| Formula | Case | Method | Remark | Result |
|---|---|---|---|---|
| fluorinated wurtzite ZnO(0001), with 5.6 bridging F per nm² | surface Zn atom (bonded to 3 O, and to O of the adsorbate; 1.2 Å below the adsorbate-free surface's top heavy atom; one of 2 alike) beside reacted acetic acid (split into C2H3O2 (on Zn) and H (on F)), adsorbed at an areal density of 0.92/nm² | r2SCAN on r2SCAN+rVV10 geometries | the slab has an unscreened polarization field; other products may be lower | Bader effective charge of zinc in the ground state 1.35 e; final-state Bader charge of Zn, including the core-hole charge 1.94 e |
| β-Si3N4 | silver substituting for silicon (AgSi), charge -2, spin 1/2, about Cs symmetry, nucleus: Ag with 4 N at 2.04 to 2.09 Å, part of the defect and with the most spin | PBEsol on HSE06 geometries | - | atomic spin population (Voronoi partitioning) 0.366 electrons |
| Ga2O3 with an amorphous structure | O atom (bonded to 3 Ga at 1.87 to 2.02 Å), melt-quench model no. 6, without defects | HSE06 on r2SCAN geometries | such values missed their lab check; a learned potential made the glass | NQCC C_Q for ¹⁷O 4.45 MHz |
| gaseous Se(iPr) | name: isopropylselenium | binary-encounter-Bethe (BEB) theory on G0W0 levels//ωB97X-D3(BJ) | not checked against measurements | electron kinetic energy at the ionisation cross-section peak (E_peak) 66 eV |